{"formula": "La₂TeSeH₂", "sg": "P6̄m2", "xc": "PET-OMat-S (machine-learned potential)", "Voigt–Reuss–Hill shear modulus [GPa]": 41.02, "isotropic Young's modulus in the Voigt–Reuss–Hill (VRH) scheme [GPa]": 101.0, "elastic modulus C11 [GPa]": 119.9, "elastic modulus C12 [GPa]": 39.14, "elastic modulus C13 [GPa]": 35.80, "elastic modulus C33 [GPa]": 105.5}